Calculated properties

reaction 1/2 [CoCl2]2(g) + H2(g) → Co(s) + 2 HCl(g) by optB88-vdW//rev-vdW-DF2 (remark: this method missed its lab check, putting depositions too far uphill) -> electronic energy of reaction -0.54 eV, Gibbs free energy change at 200 °C for gaseous reactants and products each at 1 bar -0.73 eV, Gibbs free energy change at 300 °C for gaseous reactants and products each at 1 bar -0.77 eV, Gibbs free energy change at 400 °C for gaseous reactants and products each at 1 bar -0.81 eV